DFT results

[rev-vdW-DF2] clean Mo(110), ordered monolayer of the amine C6H7N (R-NH2 → RNH2*, R = phenyl), grafting density 4.09 molecules/nm², 2 per simulation cell (remark: this kind of calculation missed its lab check): molecular layer thickness, taken as the vertical distance from the uncoated surface's top atom to the layer's top atom, H not counted = 5.1 Å
[HSE06 on r²SCAN geometries] amorphous InGaO_x (In/Ga = 1/5), O atom (bonded to 3 Ga; 3.90 Å from the defect) at an O vacancy (charge +2; the missing O was bonded to 3 Ga; nearest metals Ga at 1.7 Å, Ga at 2.1 Å, Ga at 2.2 Å, Ga at 2.4 Å and Ga at 3.2 Å) (remark: such values missed their lab check; a learned potential made the glass): ¹⁷O C_Q = 5.12 MHz
[DFT-PBEsol] Al2Y in Fd-3m, interstitial Cl atom (Cl_i) (remark: not checked against measurements): formation energy relative to the most stable Cl site in the extreme Al-rich limit, where a native defect has zero formation energy = 2.18 eV, formation energy relative to the most stable Cl site in the extreme Y-rich limit, where a native defect has zero formation energy = 1.56 eV, ΔEf relative to the most stable Cl site (midpoint chemical potentials) = 0.98 eV
[r²SCAN+rVV10] NF2 on hydroxylated α-Al2O3(0001) with 15.3 bridging OH per nm², non-dissociative adsorption, θ = 0.73 nm⁻²: Bader net charge on the adsorbed molecule or its fragments = -0.03 e, adsorption-induced vacuum level shift = 0.04 eV, absolute Hirshfeld spin moment of the adsorbate = 0.97 Bohr magnetons